DFT results

When the band of the Sb-H stretch of SbH2 bonded to Si (the higher in wavenumber of 2 such; one mode per cell) at the reacting site after the step SbH3(g) → SbH2* + H* (at the two atoms of one dimer (bare Si and bare Si)) on pristine Si(001)(2×1) (2.4 nm² per periodic cell) is calculated with rev-vdW-DF2 (remark: not checked against measurements; the product may have lower forms), the IR intensity per cell with the field normal to the surface is 4.3 km/mol.
When the band of the O-H stretch of OH bonded to three In (one mode per cell) at the reacting site after the step O-H* + MoO2Cl2 → O-MoO2Cl* + HCl on hydroxylated bixbyite In2O3(111), with 3.4 bridging OH per nm² (1.8 nm² cell) is calculated with r2SCAN+rVV10 (remark: not checked against measurements; the product may have lower forms), the IR intensity per cell with the field normal to the surface is 19 km/mol.
When the band of the O-H stretch of OH bonded to Si (one mode per cell) at the reacting site after the step O-H* + SiMe3Cl → O-SiMe2Cl* + CH4 on SiO2(101) (α-cristobalite, 4.9 single silanols/nm²) (1.6 nm² per periodic cell) is calculated with r2SCAN+rVV10 (remark: not checked against measurements; the product may have lower forms), the IR intensity per cell with the field normal to the surface is 11 km/mol.
When the band of the Ge-H stretch of GeH bonded to two Ge (one mode per cell) at the reacting site after the step H* + H* → H2(g) (with both atoms from the first of two neighbouring top atoms that aren't dimerised (GeH-H and GeH-H); each site atom also has an outer H) on H-terminated Ge(001)-(2×1) (2.6 nm² per periodic cell) is calculated with r2SCAN+rVV10 (remark: not checked against measurements; this method's intensities are noisy on Si and Ge, and weak ones by twofold or more; the product may have lower forms), the IR intensity per cell with the field normal to the surface is 27 km/mol.
We ran PBEsol on the band of the antisymmetric C-H stretch of CH3 bonded to O (5 modes per cell) at the reacting site after the step N-H* + Hf(OMe)4 → N-Hf(OMe)3* + MeOH on β-Si3N4(0001) with 6.0 NH2 and 6.0 NH per nm² (1.5 nm² cell) (remark: not checked against measurements; the product may have lower forms; rough, from few k-points) and found that its absolute IR intensity A per cell (E ∥ surface, both directions summed) is 220 km/mol.
We ran rev-vdW-DF2 on the band of the bend of SiH bonded to two Ge and Si (2 modes per cell) at the reacting site after the step SiH4(g) → SiH3* + H* (at the two atoms of one dimer (bare Si and bare Si)) on clean Si0.5Ge0.5(001)-2×1 (2.5 nm² per periodic cell) (remark: not checked against measurements; the product may have lower forms) and found that its IR intensity per cell with the field normal to the surface is 0.3 km/mol.
When the band of the skeletal bend at C bonded to two C and N (mixed with the skeletal bend at CH bonded to two C and Ru; the 3rd highest in wavenumber of 3 such; one mode per cell) at the reacting site after the step aniline → NHPh* + H* (aniline dissociates at a bond to H) on Ru(0001) with no preadsorbed species (1.0 nm² per periodic cell) is calculated with r2SCAN+rVV10 (remark: not checked against measurements; the product may have lower forms), the IR intensity per cell with the field normal to the surface is 0.3 km/mol.
When the band of the wag of NH2 bonded to Al and Hf (mixed with the twist of NH2 bonded to Al and Hf; 2 modes per cell) at the reacting site after the step N-H* + Hf(NEtMe)4 → N-Hf(NEtMe)3* + HNEtMe on AlN(10-10) with all Al on-top sites singly occupied by NH2 and all N on-top sites by H (0.9 nm² per periodic cell) is calculated with PBEsol (remark: not checked against measurements; the product may have lower forms), the IR intensity per cell with the field normal to the surface is 73 km/mol.
We ran PBEsol on the band of the up-and-down vibration of H bonded to three Cu (one mode per cell) at the reacting site after the step EtSH → SEt* + H* (EtSH dissociates at a bond to H) on Cu(111) with no preadsorbed species (0.9 nm² per periodic cell) (remark: not checked against measurements; the product may have lower forms) and found that its IR intensity per cell with the field normal to the surface is 0.5 km/mol.
When the band of the O-H stretch of hydrogen-bonded OH bonded to two Al (one mode per cell) at the reacting site before the step O-H* + O-HfCl3* → (O)2HfCl2* + HCl (earlier: HfCl4 binds at O-H and loses Cl as HCl) on hydroxylated α-Al2O3(0001), with 15.3 bridging OH per nm² (1.4 nm² cell) is calculated with r2SCAN+rVV10 (remark: not checked against measurements), the IR intensity per cell with the field normal to the surface is 7.8 km/mol.